Relaxed structures from a DFT study of interstitial H near the interface of Si3N4 on Si(111)

They can include metastable forms and reference structures, such as a clean host or a free molecule. Learned potentials proposed many of the starting structures, and made any amorphous part.

A periodic cell (H26N83Si172, charge +1), relaxed in HSE06:
281
Lattice="11.5491 0 0 0 13.3358 0 -0.9832 0.6514 26.3475" pbc="T T T"
Si 1.608 3.391 0.5
Si 7.412 6.499 0.488
Si 11.139 6.697 0.47
Si 3.593 6.919 0.572
Si 11.225 0.322 0.73
Si 5.276 3.595 0.709
Si 1.769 10.192 0.659
Si 5.652 10.202 0.744
Si 3.489 0.193 0.777
Si 9.309 10.237 0.942
Si 9.338 3.394 1.001
Si 7.489 0.188 1.152
Si 1.629 5.686 1.196
Si 11.309 9.003 1.288
Si 7.455 8.861 1.412
Si 5.418 5.756 1.539
Si 3.656 9.093 1.466
Si 1.57 12.404 1.497
Si 3.48 2.388 1.579
Si 7.257 2.48 1.614
Si 9.324 5.671 1.598
Si 5.462 12.411 1.557
Si 11.319 2.418 1.721
Si 9.433 12.429 1.804
Si 1.662 5.695 3.677
Si 11.319 9.021 3.733
Si 7.441 8.986 3.814
Si 3.625 9.059 3.826
Si 3.553 2.396 3.922
Si 9.348 5.718 3.939
Si 5.505 5.753 3.9
Si 1.626 12.404 3.868
Si 5.48 12.416 3.897
Si 7.382 2.425 3.951
Si 11.3 2.388 4.03
Si 9.424 12.395 4.085
Si 1.685 7.907 4.547
Si 3.558 4.625 4.641
Si 9.394 7.953 4.631
Si 3.565 11.278 4.617
Si 7.417 11.256 4.606
Si 5.479 1.294 4.717
Si 7.412 4.63 4.719
Si 11.311 4.633 4.661
Si 5.513 7.959 4.685
Si 11.329 11.217 4.693
Si 1.665 1.264 4.75
Si 9.325 1.31 4.753
Si 1.688 7.913 6.939
Si -0.26 4.612 7.026
Si 3.583 4.605 7.027
Si 9.375 7.944 6.994
Si 5.509 7.959 7.037
Si -0.237 11.274 7.031
Si 3.587 11.28 6.961
Si 7.409 11.281 6.98
Si 1.674 1.276 7.095
Si 5.508 1.292 7.065
Si 9.334 1.286 7.1
Si 7.439 4.621 7.062
Si 1.686 10.147 7.723
Si 9.348 10.179 7.716
Si -0.24 6.829 7.766
Si 3.598 6.812 7.807
Si 7.431 6.845 7.796
Si 5.493 10.19 7.803
Si -0.267 13.517 7.845
Si 3.605 13.475 7.803
Si 1.65 3.514 7.855
Si 5.526 3.516 7.865
Si 9.354 3.501 7.869
Si 7.401 13.491 7.87
Si 1.686 10.18 10.045
Si 9.347 10.179 10.038
Si -0.234 6.816 10.113
Si 7.413 6.831 10.143
Si 3.628 13.466 10.136
Si 1.644 3.519 10.231
Si 9.343 3.478 10.245
Si 3.623 6.785 10.174
Si 5.493 10.19 10.166
Si -0.258 13.552 10.215
Si 5.566 3.512 10.25
Si 7.397 13.483 10.262
Si -0.256 9.076 10.715
Si 3.609 2.361 10.838
Si 3.555 9.025 10.836
Si 7.442 9.066 10.84
Si 9.352 5.739 10.872
Si 1.69 12.396 10.877
Si 9.37 12.367 10.882
Si 1.681 5.754 11.015
Si -0.281 2.443 11.121
Si 5.546 5.724 11.108
Si 5.468 12.363 11.113
Si 7.442 2.348 11.164
Si -0.28 9.079 13.002
Si 3.609 2.358 13.136
Si 3.475 9.046 13.149
Si 9.351 5.805 13.19
Si 7.397 9.084 13.158
Si 9.382 12.345 13.203
Si 1.672 12.455 13.213
Si 1.776 5.803 13.403
Si 5.397 12.321 13.548
Si 7.47 2.304 13.638
Si -0.294 2.574 13.555
Si 5.595 5.736 13.551
Si 9.362 8.045 13.876
Si -0.198 11.253 13.882
Si 1.671 1.37 14.031
Si 5.433 8.092 13.997
Si 7.447 11.252 14.014
Si 3.647 4.483 14.096
Si 1.527 8.062 14.07
Si -0.256 5.034 14.197
Si 3.387 11.122 14.169
Si 9.537 1.068 14.285
Si 5.32 1.214 14.339
Si 7.632 4.651 14.334
H 7.627 11.058 15.485
N 9.675 8.219 15.597
N 5.384 8.696 15.622
N 0.152 11.222 15.621
N 1.965 1.453 15.739
N 3.548 3.877 15.701
H 7.108 2.131 15.799
N -0.549 5.872 15.812
N 1.036 8.431 15.792
N 3.004 10.454 15.814
N 9.847 13.584 15.846
N 8.089 4.796 16.031
H 9.381 9.121 15.958
N 4.79 1.23 16.074
H 6.141 8.356 16.208
Si 3.354 2.239 16.31
Si -0.422 7.613 16.3
Si 1.33 10.106 16.311
H 1.544 0.782 16.381
Si 9.713 5.011 16.627
Si 4.302 9.569 16.621
Si -0.58 12.4 16.645
H -0.294 3.189 16.653
N 7.174 2.233 16.809
N 10.285 3.397 16.848
Si 8.768 13.366 17.186
Si 7.116 3.928 17.261
Si 4.043 4.382 17.289
N 7.046 13.009 17.282
Si 5.952 1.149 17.377
N 5.646 4.597 17.532
H 3.229 7.629 17.511
H 8.185 7.897 17.534
N 9.672 11.909 17.646
H 3.53 12.412 17.58
H 2.014 5.428 17.672
N 5.226 10.559 17.685
N 0.653 13.05 17.724
N 3.664 8.503 17.793
N 3.276 2.862 17.898
N 2.95 5.517 18.048
N 10.85 8.155 18.041
N 1.001 10.399 18.018
Si 6.618 11.499 18.036
N 9.562 5.814 18.147
H 0.316 0.549 18.195
Si 9.657 2.717 18.274
N 9.403 1.042 18.421
Si 9.284 7.442 18.376
N 7.859 10.355 18.517
N 3.23 12.148 18.512
N 8.185 3.603 18.642
Si 1.56 11.935 18.699
H 10.066 5.38 18.91
N 5.149 1.42 19.032
Si 0.096 9.338 19.027
H 0.155 3.524 19.147
Si 9.252 11.215 19.11
Si 4.457 11.139 19.173
Si 4.439 8.366 19.296
N -0.588 2.9 19.424
N 6.135 8.101 19.369
H 7.348 1.089 19.55
Si 3.775 2.544 19.458
N 5.897 12.039 19.499
Si 7.356 9.241 19.651
Si 3.084 5.566 19.754
Si 8.713 0.672 19.925
H 1.637 1.764 19.93
N 8.482 7.778 19.985
N 10.347 10.159 19.991
Si 7.792 4.143 20.177
N 3.709 7.12 20.155
Si 5.605 13.563 20.171
N 4.07 4.15 20.283
N 6.623 5.391 20.316
N 4.135 9.798 20.273
N 8.611 12.329 20.281
Si 6.849 6.993 20.449
N 1.182 9.004 20.356
N 1.518 11.973 20.437
N 2.45 1.97 20.503
N 1.527 6.104 20.537
Si 2.198 7.683 20.825
H 9.091 7.876 20.8
N 9.275 4.505 20.946
Si 10.384 3.159 20.994
N 9.194 1.806 21.154
N 6.763 3.19 21.227
Si 5.512 4.39 21.23
N 7.19 9.958 21.186
N 4.389 12.975 21.278
Si 1.355 10.499 21.36
N 6.651 0.559 21.577
Si 2.776 12.521 21.612
Si 7.704 11.606 21.662
N 0.319 3.923 21.789
Si 10.207 10.128 21.753
Si 0.647 5.582 21.897
Si 7.638 1.935 21.973
Si 3.736 9.632 22.02
N 6.537 7.359 22.124
Si 2.089 1.958 22.215
N 2.741 10.937 22.33
N 2.712 8.252 22.378
Si 6.545 8.989 22.435
Si 9.431 5.039 22.526
N 10.691 6.232 22.505
N 0.132 10.471 22.506
N 9.074 11.188 22.569
Si 5.497 13.131 22.585
N 9.605 8.732 22.753
N 2.44 13.675 22.777
N 5.202 4.982 22.872
N 6.503 11.838 23.015
H 2.56 5.46 23.148
N 5.059 9.515 23.068
N 0.616 1.935 23.194
N 3.349 2.693 23.256
N 8.06 5.526 23.323
N 1.648 5.887 23.293
N 9.959 3.638 23.428
Si 6.461 6.112 23.374
Si 0.106 3.536 23.496
Si 10.478 7.495 23.642
N 7.826 1.907 23.672
Si 1.953 7.543 23.777
Si 8.949 9.977 23.761
Si 3.31 1.081 24.036
Si 4.406 3.852 24.011
N 4.983 13.916 24.012
N 0.415 8.233 24.118
N 7.28 9.52 24.082
Si 5.843 10.667 24.059
Si 0.192 9.968 24.165
Si 6.373 1.537 24.567
Si 9.132 2.688 24.598
H 7.205 8.708 24.709
Si 0.601 1.725 24.904
N 5.613 2.989 24.885
N 10.169 10.197 24.899
Si 8.359 5.726 25.005
H 3.889 7.925 24.972
H 2.007 11.228 24.974
N 6.75 6.541 25.131
N 9.673 6.911 25.124
N 0.644 3.497 25.167
H 6.294 3.659 25.236
N 2.938 7.643 25.175
H 3.367 5.562 25.328
N 1.121 10.844 25.269
H 4.979 12.256 25.267
N 2.172 0.999 25.387
N 10.357 1.489 25.355
N 3.894 4.7 25.395
H 10.135 11.098 25.355
N 5.004 11.241 25.385
N 8.524 4.06 25.598
H 7.708 13.355 25.618
H 8.128 11.251 25.841
N 7.075 0.766 25.868

A periodic cell (H26N83Si172, charge +1), relaxed in HSE06:
281
Lattice="11.5491 0 0 0 13.3358 0 -0.9832 0.6514 26.3475" pbc="T T T"
Si 7.403 6.157 0.407
Si 11.14 6.701 0.427
Si 1.629 3.419 0.47
Si 3.596 6.953 0.53
Si 1.787 10.2 0.633
Si 11.265 0.353 0.723
Si 5.284 3.588 0.675
H 7.51 7.908 0.742
Si 5.63 10.305 0.705
Si 3.488 0.225 0.768
Si 9.405 10.351 0.938
Si 9.377 3.369 0.984
Si 7.504 0.215 1.137
Si 1.638 5.713 1.174
Si 11.329 9.01 1.252
Si 3.683 9.119 1.449
Si 5.373 5.753 1.531
Si 1.586 12.41 1.492
Si 3.48 2.413 1.572
Si 7.277 2.501 1.599
Si 9.369 5.645 1.589
Si 7.482 9.263 1.634
Si 5.459 12.48 1.554
Si 11.368 2.44 1.718
Si 9.473 12.518 1.818
Si 1.676 5.72 3.66
Si 11.339 9.043 3.712
Si 3.64 9.085 3.812
Si 3.566 2.42 3.916
Si 7.397 2.441 3.939
Si 9.353 5.735 3.931
Si 5.526 5.771 3.895
Si 1.64 12.424 3.863
Si 5.487 12.443 3.896
Si 11.32 2.411 4.027
Si 7.463 9.042 3.957
Si 9.448 12.429 4.097
Si 1.7 7.929 4.537
Si 3.569 4.65 4.635
Si 9.435 7.967 4.645
Si 3.577 11.299 4.617
Si 1.681 1.283 4.749
Si 5.492 1.319 4.715
Si 7.426 4.642 4.717
Si 11.326 4.658 4.654
Si 5.508 7.976 4.699
Si 11.347 11.235 4.692
Si 7.432 11.327 4.655
Si 9.344 1.341 4.758
Si 1.702 7.931 6.933
Si -0.247 4.631 7.021
Si 3.594 4.624 7.024
Si 5.515 7.972 7.048
Si 9.396 7.956 7.005
Si -0.224 11.29 7.031
Si 3.598 11.296 6.96
Si 7.421 11.317 7.017
Si 1.687 1.292 7.093
Si 5.519 1.313 7.065
Si 9.347 1.309 7.105
Si 7.449 4.636 7.061
Si 1.698 10.162 7.723
Si 9.363 10.195 7.719
Si -0.255 0.197 7.845
Si -0.22 6.844 7.772
Si 3.604 6.827 7.813
Si 7.444 6.86 7.795
Si 5.502 10.207 7.808
Si 3.618 13.49 7.802
Si 1.661 3.53 7.852
Si 5.535 3.534 7.865
Si 9.368 3.522 7.871
Si 7.413 13.525 7.888
Si 1.696 10.19 10.045
Si 9.358 10.19 10.041
Si -0.221 6.827 10.117
Si 7.423 6.841 10.143
Si 3.637 13.475 10.134
Si 1.652 3.53 10.229
Si 9.353 3.491 10.247
Si 3.63 6.795 10.179
Si 5.5 10.2 10.17
Si -0.249 13.563 10.215
Si 5.574 3.524 10.251
Si 7.406 13.501 10.274
Si -0.246 9.087 10.717
Si 3.616 2.37 10.832
Si 3.563 9.034 10.84
Si 7.451 9.076 10.839
Si 9.362 5.751 10.872
Si 1.699 12.404 10.876
Si 9.38 12.379 10.883
Si 1.69 5.762 11.02
Si -0.273 2.452 11.123
Si 5.555 5.735 11.11
Si 5.476 12.373 11.116
Si 7.452 2.363 11.169
Si -0.274 9.084 13.004
Si 3.613 2.36 13.129
Si 9.358 5.81 13.19
Si 3.478 9.049 13.152
Si 7.402 9.088 13.156
Si 9.388 12.35 13.204
Si 1.676 12.456 13.212
Si 1.781 5.807 13.406
Si 5.402 12.324 13.55
Si 7.476 2.309 13.639
Si -0.292 2.577 13.558
Si 5.602 5.741 13.553
Si 9.368 8.05 13.874
Si -0.194 11.257 13.886
Si 1.673 1.37 14.025
Si 5.438 8.097 13.998
Si 7.453 11.256 14.011
Si 3.651 4.484 14.088
Si 1.53 8.064 14.074
Si -0.252 5.037 14.2
Si 3.39 11.124 14.172
Si 9.541 1.067 14.294
Si 5.325 1.219 14.333
Si 7.64 4.653 14.332
H 7.637 11.059 15.48
N 9.68 8.221 15.591
N 5.392 8.706 15.617
N 0.154 11.223 15.622
N 1.968 1.445 15.73
N 3.548 3.873 15.686
H 7.118 2.114 15.79
N -0.546 5.87 15.811
N 1.037 8.43 15.791
N 3.004 10.453 15.81
N 9.846 13.574 15.849
N 8.098 4.791 16.024
H 9.377 9.115 15.963
N 4.793 1.232 16.062
H 6.152 8.373 16.204
Si 3.355 2.236 16.301
Si -0.423 7.612 16.305
Si 1.331 10.105 16.315
H 1.542 0.778 16.375
Si 9.72 5.003 16.63
Si 4.305 9.571 16.623
H -0.284 3.184 16.653
Si -0.581 12.392 16.657
N 7.182 2.221 16.8
N 10.291 3.386 16.84
Si 7.122 3.917 17.247
Si 8.764 13.352 17.189
Si 4.046 4.378 17.274
N 7.045 12.999 17.272
Si 5.955 1.14 17.369
N 5.651 4.583 17.508
H 3.243 7.621 17.505
H 8.188 7.882 17.529
H 3.523 12.414 17.578
H 2.023 5.432 17.654
N 5.224 10.562 17.682
N 9.67 11.898 17.655
N 0.652 13.048 17.729
N 3.669 8.5 17.786
N 3.269 2.863 17.883
N 2.961 5.521 18.027
N 10.848 8.15 18.038
N 0.998 10.396 18.016
Si 6.618 11.494 18.041
N 9.573 5.809 18.146
H 0.312 0.544 18.203
Si 9.66 2.698 18.264
N 9.397 1.026 18.423
Si 9.281 7.435 18.383
N 7.856 10.351 18.528
N 3.225 12.147 18.51
N 8.194 3.597 18.623
Si 1.559 11.929 18.705
H 10.079 5.376 18.909
N 5.144 1.419 19.011
Si 0.094 9.333 19.028
H 0.165 3.499 19.129
Si 9.249 11.205 19.128
Si 4.457 11.145 19.176
Si 4.447 8.373 19.291
Si 3.776 2.54 19.439
N -0.574 2.868 19.406
N 6.138 8.102 19.368
H 7.345 1.077 19.544
N 5.894 12.049 19.49
Si 3.096 5.567 19.733
Si 7.353 9.242 19.673
Si 8.705 0.654 19.931
H 1.648 1.741 19.92
N 8.483 7.77 19.986
N 10.351 10.149 19.997
N 3.721 7.116 20.142
Si 7.811 4.159 20.153
Si 5.593 13.57 20.165
N 4.077 4.145 20.256
N 6.631 5.399 20.287
N 1.189 8.991 20.345
N 4.132 9.801 20.263
N 8.6 12.316 20.306
N 1.516 11.956 20.441
N 2.458 1.963 20.491
N 1.543 6.097 20.519
Si 6.844 7.002 20.458
Si 2.213 7.68 20.813
H 9.09 7.874 20.803
N 9.308 4.499 20.909
Si 10.396 3.136 20.972
N 9.196 1.799 21.146
N 6.794 3.216 21.207
Si 5.524 4.384 21.191
N 7.206 9.917 21.213
N 4.381 12.955 21.266
Si 1.367 10.475 21.362
N 6.59 0.634 21.564
Si 2.777 12.499 21.612
Si 7.74 11.536 21.698
N 0.34 3.906 21.767
Si 10.215 10.098 21.768
Si 0.677 5.565 21.879
Si 7.633 1.944 21.954
Si 3.771 9.636 22.024
N 6.54 7.335 22.138
Si 2.099 1.943 22.2
N 2.746 10.923 22.332
N 2.725 8.251 22.365
Si 9.465 5.018 22.49
N -0.825 6.203 22.497
Si 6.604 8.958 22.54
N 0.149 10.428 22.508
N 9.12 11.157 22.591
Si 5.502 13.127 22.566
N 9.613 8.69 22.742
N 5.211 4.948 22.843
N 2.441 13.662 22.772
N 6.534 11.872 22.999
H 2.607 5.478 23.099
N 5.079 9.531 23.066
N 0.629 1.925 23.184
N 3.355 2.678 23.244
N 8.09 5.491 23.285
N 1.686 5.874 23.271
Si 6.482 6.055 23.332
N 9.975 3.614 23.401
Si 0.122 3.528 23.472
Si 10.487 7.47 23.623
N 7.831 1.9 23.657
Si 1.966 7.538 23.752
Si 8.904 9.909 23.772
Si 3.319 1.068 24.023
Si 4.416 3.834 23.985
N 4.984 13.898 24.012
N 0.421 8.201 24.128
N 7.289 9.514 24.079
Si 5.949 10.638 24.062
Si 0.181 9.938 24.163
Si 6.378 1.522 24.549
Si 9.152 2.655 24.569
Si 0.615 1.723 24.889
N 5.617 2.976 24.879
H 3.886 8.009 24.933
N 10.162 10.16 24.902
H 1.992 11.231 24.925
Si 8.401 5.656 24.959
N 6.74 6.334 25.12
N 9.683 6.865 25.106
N 2.96 7.656 25.149
N 0.655 3.5 25.151
H 6.303 3.652 25.209
H 5.006 12.263 25.197
N 10.38 1.476 25.343
H 3.374 5.556 25.294
N 1.123 10.831 25.251
H 10.131 11.105 25.264
N 2.181 1.002 25.381
N 3.901 4.694 25.369
N 5.085 11.26 25.379
N 8.571 4.017 25.586
H 7.68 13.321 25.613
H 8.127 11.301 25.849
N 7.087 0.766 25.859

A periodic cell (H26N83Si172, net moment 1 μB), relaxed in HSE06:
281
Lattice="11.5491 0 0 0 13.3358 0 -0.9832 0.6514 26.3475" pbc="T T T"
Si 11.103 6.712 0.43
Si 1.617 3.437 0.478
Si 3.589 6.972 0.569
Si 1.764 10.228 0.65
Si 11.235 0.391 0.748
Si 5.313 3.676 0.679
Si 5.662 10.283 0.744
Si 3.498 0.259 0.79
Si 9.326 3.45 0.954
Si 9.35 10.32 0.986
Si 7.496 0.234 1.146
Si 1.615 5.735 1.173
Si 7.392 6.943 1.196
Si 11.308 9.024 1.27
Si 3.67 9.15 1.46
Si 1.577 12.455 1.503
Si 3.5 2.472 1.565
Si 7.265 2.528 1.592
Si 9.325 5.728 1.625
Si 5.384 5.829 1.624
Si 5.46 12.478 1.558
Si 11.318 2.506 1.711
Si 7.456 9.18 1.735
Si 9.454 12.509 1.822
Si 1.655 5.741 3.676
Si 11.317 9.061 3.732
Si 3.628 9.106 3.826
Si 3.55 2.452 3.918
Si 7.383 2.478 3.938
Si 1.626 12.445 3.874
Si 5.48 12.471 3.907
Si 11.305 2.45 4.027
Si 5.461 5.783 3.967
Si 9.371 5.752 3.96
Si 7.441 9.144 4.048
Si 9.431 12.462 4.107
Si 1.685 7.953 4.547
Si 3.567 11.323 4.622
Si 1.664 1.31 4.743
Si 5.478 1.351 4.714
Si 3.523 4.662 4.693
Si 7.411 4.679 4.722
Si 11.324 4.681 4.7
Si 5.497 8.008 4.729
Si 9.405 7.995 4.665
Si 11.329 11.259 4.698
Si 7.418 11.393 4.735
Si 9.331 1.374 4.757
Si 1.69 7.947 6.944
Si 9.386 7.976 7.02
Si -0.237 11.309 7.037
Si 3.589 11.315 6.966
Si 1.673 1.313 7.093
Si 5.508 1.336 7.069
Si 9.335 1.334 7.108
Si -0.25 4.646 7.056
Si 3.563 4.633 7.067
Si 7.438 4.654 7.066
Si 5.497 7.994 7.071
Si 7.409 11.367 7.073
Si 1.687 10.18 7.726
Si 9.351 10.216 7.735
Si -0.267 0.217 7.847
Si 3.588 6.844 7.835
Si -0.23 6.863 7.79
Si 7.431 6.877 7.806
Si 5.49 10.229 7.827
Si 3.605 13.51 7.802
Si 7.402 0.23 7.92
Si 1.643 3.536 7.893
Si 9.355 3.542 7.884
Si 5.523 3.554 7.877
Si 1.689 10.201 10.047
Si -0.227 6.84 10.131
Si 9.352 10.203 10.053
Si 3.628 13.486 10.134
Si 3.62 6.806 10.196
Si 7.414 6.851 10.152
Si 5.491 10.213 10.183
Si -0.258 13.576 10.218
Si 1.641 3.534 10.259
Si 5.567 3.535 10.262
Si 9.344 3.503 10.258
Si 7.398 13.525 10.296
Si -0.251 9.1 10.726
Si 3.611 2.377 10.842
Si 3.554 9.046 10.85
Si 7.443 9.086 10.847
Si 9.355 5.762 10.881
Si 1.69 12.414 10.875
Si 9.371 12.392 10.892
Si 1.682 5.77 11.035
Si -0.286 2.458 11.139
Si 5.548 5.745 11.123
Si 5.467 12.387 11.123
Si 7.444 2.381 11.188
Si -0.273 9.087 13.009
Si 3.61 2.357 13.134
Si 9.357 5.811 13.197
Si 3.476 9.052 13.158
Si 7.4 9.089 13.163
Si 9.385 12.352 13.211
Si 1.669 12.455 13.209
Si 1.78 5.808 13.417
Si 7.473 2.314 13.648
Si -0.299 2.577 13.57
Si 5.602 5.74 13.566
Si 5.398 12.327 13.552
Si 9.368 8.051 13.877
Si -0.198 11.257 13.893
Si 1.667 1.364 14.022
Si 5.436 8.097 14.005
Si 7.449 11.257 14.015
Si 3.65 4.479 14.093
Si 1.53 8.065 14.078
Si -0.253 5.036 14.208
Si 3.386 11.128 14.175
Si 9.538 1.065 14.306
Si 5.324 1.219 14.337
Si 7.645 4.65 14.342
H 7.63 11.062 15.484
N 9.688 8.221 15.591
N 5.388 8.71 15.622
N 0.154 11.222 15.627
N 1.964 1.423 15.726
N 3.543 3.853 15.685
H 7.126 2.075 15.791
N -0.542 5.863 15.822
N 1.04 8.429 15.794
N 2.999 10.458 15.813
N 9.844 13.569 15.858
N 8.118 4.766 16.031
H 9.387 9.114 15.966
N 4.794 1.222 16.065
H 6.149 8.383 16.212
Si 3.349 2.215 16.295
Si -0.418 7.608 16.306
Si 1.33 10.104 16.32
H 1.536 0.76 16.373
Si 9.736 4.984 16.648
Si 4.296 9.571 16.625
H -0.253 3.174 16.661
Si -0.584 12.386 16.666
N 7.197 2.184 16.801
N 10.324 3.371 16.859
Si 7.141 3.882 17.244
Si 8.758 13.342 17.193
Si 4.05 4.348 17.274
N 7.04 12.981 17.274
Si 5.953 1.121 17.374
N 5.66 4.534 17.49
H 3.224 7.622 17.491
H 8.204 7.863 17.508
H 2.037 5.428 17.626
H 3.519 12.403 17.588
N 5.216 10.555 17.687
N 9.665 11.883 17.655
N 0.649 13.04 17.74
N 3.646 8.5 17.779
N 3.254 2.836 17.875
N 2.97 5.505 18.011
N 10.854 8.141 18.034
N 0.995 10.39 18.02
Si 6.614 11.48 18.045
H 0.312 0.536 18.216
N 9.583 5.795 18.158
Si 9.69 2.669 18.276
N 9.402 1.002 18.431
Si 9.289 7.424 18.376
N 7.853 10.336 18.518
N 3.222 12.138 18.52
N 8.223 3.571 18.611
Si 1.555 11.919 18.716
H 10.041 5.355 18.947
N 5.137 1.395 19.011
Si 0.097 9.32 19.031
Si 9.246 11.186 19.128
H 0.181 3.468 19.156
Si 4.454 11.134 19.185
N 6.132 8.086 19.307
Si 4.44 8.363 19.278
Si 3.757 2.506 19.43
N -0.544 2.815 19.424
H 7.347 1.057 19.548
N 5.893 12.034 19.495
Si 3.096 5.55 19.718
Si 7.341 9.224 19.655
Si 8.706 0.629 19.938
H 1.627 1.741 19.931
N 8.475 7.756 19.961
N 10.352 10.13 19.993
Si 7.843 4.134 20.141
N 3.721 7.1 20.128
N 4.074 4.114 20.207
N 6.645 5.363 20.242
Si 5.59 13.553 20.175
N 1.192 8.973 20.345
N 4.133 9.783 20.262
N 8.594 12.291 20.307
Si 6.831 6.975 20.39
N 2.45 1.932 20.495
N 1.555 6.072 20.519
N 1.511 11.939 20.451
Si 2.217 7.66 20.816
H 9.061 7.854 20.795
N 9.349 4.473 20.883
Si 10.415 3.096 20.991
Si 5.525 4.332 21.126
N 9.204 1.767 21.152
N 6.816 3.184 21.17
N 7.189 9.891 21.197
N 4.379 12.934 21.273
Si 1.366 10.456 21.372
N 6.585 0.617 21.572
Si 2.774 12.486 21.623
Si 7.731 11.5 21.698
N 0.374 3.877 21.779
Si 10.218 10.068 21.767
Si 0.714 5.538 21.895
Si 7.637 1.923 21.954
N 6.508 7.311 22.048
Si 3.77 9.618 22.028
Si 2.09 1.93 22.212
N 2.747 10.907 22.335
N 2.723 8.236 22.367
Si 9.504 5.004 22.463
N -0.783 6.177 22.508
Si 6.59 8.917 22.52
N 0.148 10.404 22.515
N 9.114 11.118 22.582
Si 5.502 13.104 22.578
N 5.19 4.889 22.748
N 9.62 8.655 22.723
N 2.441 13.648 22.784
N 6.529 11.841 23.002
H 2.657 5.499 23.092
N 5.076 9.504 23.062
N 0.622 1.898 23.203
N 8.124 5.501 23.194
Si 6.482 5.985 23.181
N 3.343 2.667 23.252
N 1.726 5.866 23.276
N 9.979 3.584 23.373
Si 0.125 3.505 23.482
Si 10.484 7.443 23.632
N 7.829 1.892 23.654
Si 1.973 7.531 23.773
Si 8.898 9.862 23.759
Si 3.315 1.059 24.037
Si 4.418 3.833 23.964
N 4.983 13.887 24.017
N 0.418 8.182 24.14
N 7.287 9.466 24.05
Si 5.956 10.595 24.071
Si 0.17 9.92 24.177
Si 6.374 1.522 24.549
Si 9.142 2.666 24.569
Si 0.607 1.717 24.912
N 5.619 2.981 24.855
Si 8.32 5.671 24.9
N 6.662 6.214 24.872
N 10.143 10.125 24.897
H 1.968 11.228 24.938
H 3.897 7.986 24.975
N 9.633 6.867 25.1
N 0.65 3.499 25.158
H 6.303 3.666 25.171
N 2.956 7.665 25.178
H 5.037 12.22 25.222
N 3.934 4.729 25.347
H 3.383 5.575 25.27
N 1.096 10.834 25.262
H 10.089 11.059 25.284
N 2.18 1.003 25.398
N 10.366 1.489 25.36
N 5.118 11.218 25.405
N 8.55 4.041 25.556
H 5.965 6.363 25.579
H 7.675 13.332 25.629
N 7.083 0.78 25.867
H 8.079 11.238 25.887
